Simulation summary

Compound  System  Method  Remark  BE(Ge 3d5/2) relative to E_vac of the surface prior to adsorption (single-line experimental calibration) [eV]  XPS chemical shift of Ge 3d5/2 from the substrate component [eV]  ΔBE_initial(Ge 3d5/2) vs. substrate peak [eV]  Final-state contribution to the Ge 3d5/2 core-level shift relative to the substrate peak [eV]
bare Ge(100), with buckled dimers (p(2×2))  surface Ge atom (bonded to 3 Ge, and to Pt of the adsorbate; 0.2 Å below the adsorbate-free surface's top heavy atom; one of 2 alike) beside intact adsorbed Pt(MeCp)Me3, coverage 0.78 per nm²  r2SCAN ΔSCF on r2SCAN+rVV10 geometries  its lab check passed, but had no case like this; partly dissociated, with a bond stretched by over 18%; a 3p hole stands in for the 3d one; at best metastable, as a reacted form is lower  33.21  -0.59  -0.57  -0.02